Computed values

amorphous InGaZnO4, H atom (of a hydroxyl; nearest O at 1.013 and 1.51 Å; its O has Ga at 1.89 Å (which has 5 O), In at 2.09 Å (5 O)) at an O vacancy holding two H (charge +2; as one H on metal and a hydroxyl; the missing O was bonded to 2 In and 1 Zn; nearest metals In at 2.0 Å, In at 2.3 Å, Zn at 2.7 Å, Ga at 3.4 Å and Ga at 3.6 Å); r²SCAN (remark: such values missed their lab check, which had only other elements; a learned potential made the glass; the structure isn't a minimum in HSE06); electric quadrupole coupling constant C_Q of the ²H nucleus 0.160 MHz; EFG asymmetry parameter η 0.07